{"compound": "amorphous In-Zn oxide (In:Zn = 1:3)", "system": "Zn atom (bonded to 4 O; 3.23 Å from the defect) at an O vacancy holding one H (charge -1; as H on metal; the missing O was bonded to 1 In and 3 Zn; nearest metals Zn at 1.9 Å, Zn at 2.1 Å, Zn at 2.1 Å, In at 2.2 Å and Zn at 3.1 Å)", "method": "r²SCAN", "remark": "such values missed their lab check; a learned potential made the glass; it may ionize in a larger cell; metals trap two of the electrons, and in HSE06 such forms are almost never as stable as charge +1", "⁶⁷Zn C_Q [MHz]": -26.7, "ηQ": 0.47}
{"compound": "amorphous 1:1:4 indium-gallium-zinc oxide", "system": "Zn atom (bonded to 4 O at 1.91 to 2.09 Å), defect-free, quenched sample 5", "method": "r2SCAN with semicore states", "remark": "such values missed their lab check; a learned potential made the glass", "⁶⁷Zn C_Q [MHz]": 48.1}
{"compound": "amorphous 2:1:3 indium-gallium-zinc oxide", "system": "Zn atom (bonded to 4 O; 3.48 Å from the defect) at an O vacancy (charge 0; the missing O was bonded to 3 In and 1 Zn; nearest metals Zn at 1.9 Å, In at 1.9 Å, In at 2.1 Å, In at 2.3 Å and Ga at 3.3 Å)", "method": "HSE06 on r2SCAN geometries", "remark": "such values missed their lab check; a learned potential made the glass", "⁶⁷Zn C_Q [MHz]": 34.1}
{"compound": "amorphous Ga-Zn oxide (Ga:Zn = 1:1)", "system": "Zn atom (bonded to 4 O at 1.91 to 2.09 Å), defect-free, quenched sample 5", "method": "r2SCAN with semicore states", "remark": "such values missed their lab check; a learned potential made the glass", "⁶⁷Zn C_Q [MHz]": 24.0}